First-principles data

formula, space group, method, mean atomic volume [Å³ per atom]
MoW₂S₃Se₃, "Cm, monoclinic", PBE+D3(BJ), 18.7
CuAu-ordered GaAs₀.₅P₀.₅, -, PBEsol+D3, 21.4
K₄Sb₂O₅, "Amm2, orthorhombic", MACE-MPA-0 (machine-learned potential), 21.9
ZrPtSi2, Pmn21, MACE-MPA-0 (machine-learned potential), 15.7